Crystal  Symmetry  Theory  Remark  Result  observed
lithium molybdate(IV)  P-1  r2SCAN+U+rVV10  -  crystal density 4.73 g/cm³; E_hull (compound itself excluded from the hull) 6 meV/atom  Li2MoO3 (α, cubic, Fm-3m): density = 4.89 g/cm³ (X-ray density, X-ray diffraction)
Rh2K3Rb6O9  P1  r²SCAN  the magnetic order is undecided  largest atomic magnetic moment 1.30 Bohr magnetons; magnetisation μ_0M 0.00 T; modulus of the electron spin polarization P(E_F) 0.0 %; ferromagnetic stabilization energy relative to the lowest competing magnetic order -2 meV per magnetic atom  -